Calculations on monolayer NbOF2 (NbOI2 type) (in a form with the cell's two metals shifted opposite ways, on its own relaxed lattice) with LDA (remark: not checked against measurements; rough, as the gap is nearly or fully closed; it has no polar well) yield a ΔE relative to the polar phase of -4.48 meV per 8-atom cell.